First-principles data

| Crystal | Case | Method | Remark | Transition level above valence band of Ge (+4/+3) [eV] | Transition level above valence band of Ge (+4/+2) [eV] | Transition level above valence band of Ge (+3/+2) [eV] |
|---|---|---|---|---|---|---|
| 2 added H at a regular Ge-Ge bond near the nitridated GeO<sub>2</sub>/Ge(001) interface | Ge side of interface 2, d = 1.1 Å | HSE06 | one site in one model; one charge is only metastable; the passivant doesn't stay bonded at the defect; its depth differs with its charge; this method missed its lab check | -0.23 | -1.31 | -2.40 |